{"formula": "La₂MgAl", "sg": "P4/mmm", "xc": "r²SCAN", "nearest neighbours (La–Al) [Å]": 3.29, "nearest neighbours (La–Mg) [Å]": 3.47}
{"formula": "LaAu₂Al₄Si", "sg": "P4/nmm", "xc": "r²SCAN", "nearest neighbours (Au–Si) [Å]": 2.48, "nearest neighbours (Au–Al) [Å]": 2.57, "nearest neighbours (La–Si) [Å]": 3.29}